Q: What does HSE give for orthorhombic La3AlO6 (space group No. 36)?
A: The largest eigenvalue of the HSE06 κl tensor at 300 K is 3.77 W/(m·K).

Task: estimate the HSE result for YAl2N3 (space group Cmc21).
Answer: largest eigenvalue of the HSE06 κl tensor at 300 K 21.97 W/(m·K)